Simulation summary

Task: estimate the r²SCAN result for AcHO (space group No. 62).
Answer: density 8.14 g/cm³, decomposition energy ΔE_d (compound minus competing phases) -64 meV/atom and E_coh 5.26 eV/atom

Task: estimate the r2SCAN+rVV10 result for ordered ScGa₀.₅Al₂.₅ (space group No. 123).
Answer: density 3.63 g/cm³, decomposition energy ΔE_d (compound minus competing phases) 0 meV/atom, E_coh 4.27 eV/atom and DOS(E_F) 0.30 per eV per atom

Task: estimate the r2SCAN+rVV10 result for KAcTe₂ (space group No. 227).
Answer: density 5.34 g/cm³, decomposition energy ΔE_d (compound minus competing phases) -105 meV/atom and E_coh 4.20 eV/atom

Q: What does r²SCAN give for Ag₃HgVO₄ (space group No. 1)?
A: The density is 7.67 g/cm³, the decomposition energy ΔE_d (compound minus competing phases) is -42 meV/atom and the E_coh is 3.97 eV/atom.

Task: estimate the r²SCAN result for YTaB₄ (space group No. 55).
Answer: density 7.92 g/cm³, decomposition energy ΔE_d (compound minus competing phases) 97 meV/atom, E_coh 6.83 eV/atom and DOS(E_F) 0.13 per eV per atom

Task: estimate the GGA-PBEsol result for La₅Mg (space group No. 123).
Answer: density 6.12 g/cm³, decomposition energy ΔE_d (compound minus competing phases) 9 meV/atom and DOS(E_F) 1.40 per eV per atom

As measured, LaH2 (Fm-3m) has a density of 5.14 g/cm³ (fcc).
Q: What does r²SCAN give for cubic LaH₂?
A: The density is 5.15 g/cm³, the decomposition energy ΔE_d (compound minus competing phases) is -17 meV/atom, the E_coh is 3.61 eV/atom and the DOS(E_F) is 0.31 per eV per atom.

Task: estimate the vdW-DF-cx result for Na₅Ca₂LaN₂ (space group No. 8).
Answer: density 2.08 g/cm³, decomposition energy ΔE_d (compound minus competing phases) 12 meV/atom and DOS(E_F) 0.33 per eV per atom